With r²SCAN+D3(BJ), we obtain for a two-dimensional structure of ordered MoS₁.₅Te₀.₅ [Cm] (1 layer) a cleavage energy of 0.43 J/m2.
With PBEsol+D3(BJ), we obtain for a sheet of 2H-CdI2 [P-3m1] (4 layers) a cleavage energy of 0.41 J/m2.
Calculations on a two-dimensional structure of BN [Fmm2] (2 layers) with DFT-LDA yield a cleavage energy of 0.17 J/m2.
With PET-MAD-S 1.6+D3(BJ) (machine-learned potential), we obtain for a two-dimensional structure of tetradymite-type Sb₂SeTe₂ (3 layers) a cleavage energy of 0.35 J/m2.